Calculations on iodoethane adsorbed on amorphous Al2O3 surface bearing 7.2 OH groups per nm² (1.11 nm² cell) with ωB97M-V//r²SCAN+rVV10 (remark: not checked against measurements; one patch of a glass that a learned potential made; the slab has a lower form) yield an adsorption energy of the intact molecule, negative when bound of -0.71 eV.
With optB88-vdW//r²SCAN+rVV10, we obtain for RuO4 adsorbed on a full inhibitor layer of thiophene (bound by thiophene → C4H3S* + ½ H2; 3.9 per nm²), less one molecule per cell, on TiN(100) (clean surface) (1.78 nm² cell) (remark: not checked against measurements; its electronic state is in doubt) an adsorption energy of the intact molecule, negative when bound of -4.39 eV.
Calculations on SnCl4 adsorbed on amorphous Si3N4 with 4.3×10¹⁴ cm⁻² NH2 and 4.3×10¹⁴ cm⁻² NH (1.16 nm² cell) with optB88-vdW//r²SCAN+rVV10 (remark: not checked against measurements; one patch of a glass that a learned potential made; the slab has a lower form) yield an adsorption energy of the intact molecule, negative when bound of -1.59 eV.
Calculations on RuO4 adsorbed on a full inhibitor layer of pyridine (bound by pyridine → C5H4N* + ½ H2; 4.7 per nm²) on clean (111) surface of copper (1.48 nm² cell) with rev-vdW-DF2//r²SCAN+rVV10 (remark: not checked against measurements; the inhibitors move aside, over an unknown barrier) yield an adsorption energy of the intact molecule, negative when bound of -1.63 eV.
Calculations on (benzene)(1,3-cyclohexadiene)ruthenium adsorbed on clean (110) surface of tungsten (1.13 nm² cell) with optB88-vdW//r²SCAN+rVV10 (remark: not checked against measurements; crowded by its periodic images; the adsorbed molecule has a nearly broken bond) yield an adsorption energy of the intact molecule, negative when bound of -4.21 eV.
With optB88-vdW//r²SCAN+rVV10, we obtain for tris(dimethylamino)(methyl)silane adsorbed on amorphous HfO2 surface bearing 6.7 OH groups per nm² (1.19 nm² cell) (remark: not checked against measurements; one patch of a glass that a learned potential made) an adsorption energy of the intact molecule, negative when bound of -1.35 eV.
Calculations on MoCl5 adsorbed on a full inhibitor layer of trimethoxy(propyl)silane (bound by Si(nPr)(OMe)3 + H* → SiC5H13O2* + CH4O; 2.8 per nm²) on amorphous SiO2 surface bearing 4.1 OH groups per nm² (1.45 nm² cell) with HSE06-D3(BJ)//r²SCAN+rVV10 (remark: not checked against measurements; one patch of a glass that a learned potential made; the slab has a lower form) yield an adsorption energy of the intact molecule, negative when bound of -0.62 eV.
With RPBE//r²SCAN+rVV10, we obtain for H2 adsorbed on a full inhibitor layer of acetic acid (bound by AcOH → C2H3O* + O* + ½ H2; 3.9 per nm²) on bare Mo(110) (1.54 nm² cell) (remark: r2SCAN+rVV10 missed its lab check on layers' densities and losses) an adsorption energy of the intact molecule, negative when bound of 0.04 eV.